First-principles data

Formula	Symmetry	System	Functional	Cleavage energy [J/m²]
Bi4O4Cl3Br	Amm2	sheet, 1 layer	MACE-MPA-0+D3(BJ) (machine-learned potential)	0.38
monoclinic InSe	-	freestanding sheet, 3 layers	r2SCAN+D3(BJ)	0.42
ZrMoS4	#59	freestanding sheet, 2 layers	PBE+D3(BJ)	0.53
BiGaCS	#160	freestanding sheet, 2 layers	SevenNet-l3i5+D3(BJ) (machine-learned potential)	0.37
Janus SnSSe	-	freestanding sheet, 2 layers	PET-OMat-S+D3(BJ) (machine-learned potential)	0.36
β-PbO	Pbcm	sheet, 2 layers	revPBE+D3(BJ)	0.61
W2S3Se	Pmn21	sheet, 2 layers	PBE+D3(BJ)	0.59
ScBiSb2Te6	#8	freestanding sheet, 1 layer	PET-OMAD-S+D3(BJ) (machine-learned potential)	0.72
2H-SnS2	-	freestanding sheet, 1 layer	PBEsol+D3(BJ)	0.51
MnFeP2S6	#5	freestanding sheet, 2 layers	rev-vdW-DF2	0.33
In2SeS	#156	freestanding sheet, 1 layer	PET-OMat-S+D3(BJ) (machine-learned potential)	0.31
tetradymite (Bi2Te2S)	-	freestanding sheet, 2 layers	MACE-MPA-0+D3(BJ) (machine-learned potential)	0.42
Ga2SeS	#160	freestanding sheet, 2 layers	MACE-MPA-0+D3(BJ) (machine-learned potential)	0.33
gamma-GaSe	-	freestanding sheet, 3 layers	rev-vdW-DF2	0.26
MoWS4	C2/m	sheet, 2 layers	PBE+D3(BJ)	0.56
MgSn3O4	Amm2	sheet, 1 layer	MACE-MPA-0+D3(BJ) (machine-learned potential)	0.56